[OFR2] BaRu2SiP [I4mm], -2% uniaxial strain along [001]: computed electronic band gap = 0.0 eV
[HSE06 hybrid DFT] ordered Mg₀.₅Cd₀.₅Sn₂O₃ [Pm, No. 6]: computed electronic band gap = 0.8 eV
[HSE06 hybrid DFT] LaIn₂BiSe₄ [P2/m, No. 10], -2.4% biaxial strain parallel to (010): computed electronic band gap = 0.0 eV
[HSE06 hybrid DFT] LaCo₂As₂ [I4/mmm, No. 139]: computed electronic band gap = 0.0 eV
[M06-2X] ordered Ga₀.₁₂₅Al₀.₈₇₅P₀.₂₅As₀.₇₅ [Pm, No. 6], -1% biaxial strain parallel to (100): computed electronic band gap = 4.1 eV
[rVV10] C₂H₄N₂Se₂ [P2₁/c, No. 14], pressurized to 1 GPa: computed electronic band gap = 1.5 eV
[OFR2] Pd₅Cu₃ [P4/mmm, No. 123], shear strain of +1.5% between the [100] and [001] directions: computed electronic band gap = 0.0 eV
[HSE06 hybrid DFT] GaVO4 [P2/c], on the lattice of GaTaO4: computed electronic band gap = 2.7 eV
[HSE06 hybrid DFT] NpTe2 [P4/nmm]: computed electronic band gap = 0.0 eV
[DFT (PBEsol)] LaIrPd [Imma, No. 74], under biaxial strain of +4.5% in the (001) plane, other dimensions fixed: computed electronic band gap = 0.0 eV
[WC] Zr₅N₄ [R3̄m, No. 166]: computed electronic band gap = 0.0 eV
[HSE06+D3] rhombohedral Bi2Se3 [R-3m], +1% uniaxial strain along [11-20], other dimensions held: computed electronic band gap = 0.9 eV [experiment: unstrained Bi2Se3 (tetradymite, R-3m): band gap = 0.27 eV (298 K)]
[HSE06 hybrid DFT] TlVF₈ [Amm2, No. 38], fixed TlNbF₈ cell: computed electronic band gap = 3.2 eV
[HSE06 hybrid DFT] Bi₂AlS₄I [C2/m, No. 12], +1% biaxial strain parallel to (001): computed electronic band gap = 2.2 eV
[TASK] Ir4SiGe [Pmn21]: computed electronic band gap = 0.0 eV
[HSE06 hybrid DFT] Au₃Mg₄ [I4/mmm, No. 139], under biaxial strain of +3.6% in the (110) plane, other dimensions fixed: computed electronic band gap = 0.0 eV
[HSE06+D3(BJ)] HfSnPtS₆ [P3m1, No. 156], fixed HfSnPtSe₆ cell: computed electronic band gap = 1.5 eV
[evGW0@r2SCAN] Mg₂Zn₄S₅Te [P3, No. 143]: computed electronic band gap = 4.0 eV
[vdW-DF2] Y2Pt3PdAl2 [P3m1]: computed electronic band gap = 0.0 eV
[N12] ordered Hg₀.₅Cd₀.₅S₀.₅Se₀.₅ [Cm, No. 8] (remark: doubtful: the gap is so narrow that the bands may be crossed or inverted): computed electronic band gap = 0.1 eV
[WC] WMo₂S₆, atomically thin sheet: computed electronic band gap = 1.7 eV
[HSE06 hybrid DFT] Yb₄SiSe₃ [Cmmm, No. 65]: computed electronic band gap = 0.0 eV
[r2SCAN+SOC] TaV₂Rh₃Ni₆ [C2/m, No. 12], +4.5% biaxial strain parallel to (100): computed electronic band gap = 0.0 eV
[HSE06+D3(BJ)] C₆H₆O₇ [P2₁2₁2₁, No. 19]: computed electronic band gap = 6.3 eV